Computed values

crystal  symmetry  system  theory  result
Al8SbAs7  F-43m  As and Sb on each other's sites, charge: 0  r2SCAN  energy to exchange two nearby atoms -0.25 eV
CrBiO3 (001) surface  Pnma  2 O termination above O, from the bulk band edges  r2SCAN+U  electron affinity 2.17 eV